DFT results

compound	space group	method	electron effective mass [electron masses]
LiAlSe₂ (lithium aluminum selenide)	R3̄m	DFT (PBEsol)	0.40